[r2SCAN+rVV10] low-k organosilicate glass (SiCOH) with a 2:3 CH3:Si ratio (Si₂₇C₁₈O₄₅H₅₄ supercell), one H2 molecule, at rest in the deepest energy well of a single cell, centered 2.69 Å from the closest atom of the undisturbed matrix, with a closest H–H contact of 2.53 Å (remark: the glass is a bond-switching model): Bader charge q_mol of the molecule = 0.00 e, intramolecular bond distance = 0.746 Å, maximum atomic displacement of the glass = 0.07 Å, strain energy of the glass network = 0.00 eV
[r2SCAN+rVV10] compacted amorphous SiO₂, one CO2 molecule, site of lowest insertion energy in one supercell, nearest atom of the unperturbed glass 2.66 Å from its center, tightest contact C–O 2.73 Å, thermal motion neglected (remark: the glass is a bond-switching model): Bader charge q_mol of the molecule = -0.03 e, maximum intramolecular bond distance = 1.170 Å, maximum atomic displacement of the glass = 0.17 Å, strain energy of the glass network = 0.05 eV
[r2SCAN+rVV10] a-SiOCN containing 11 at.% H (Si₄₀O₄₀N₁₈C₁₀H₁₄ cell), one H2O molecule, TS geometry, bottleneck site of one supercell, within a ring formed by 7 Si, 2 N and 5 O atoms, centred 1.33 Å from the closest atom of the undistorted network, shortest contact H···O = 1.40 Å (remark: the glass is a bond-switching model; for the intact gas, which may also react with the glass): Bader charge q_mol of the molecule = -0.05 e, maximum intramolecular bond distance = 1.009 Å, maximum atomic displacement of the glass = 1.69 Å, strain energy of the glass network = 2.47 eV
[r2SCAN+rVV10] Si₃₂C₁₆O₄₈H₃₂ model of organosilicate glass (SiCOH) in which one bridge in four is CH₂, one CO2 molecule, site of lowest insertion energy in one supercell, nearest atom of the unperturbed glass 2.76 Å from its center, tightest contact O–H 2.62 Å, thermal motion neglected (remark: the glass is a bond-switching model): Bader charge q_mol of the molecule = -0.02 e, maximum intramolecular bond distance = 1.169 Å, maximum atomic displacement of the glass = 0.14 Å, strain energy of the glass network = 0.03 eV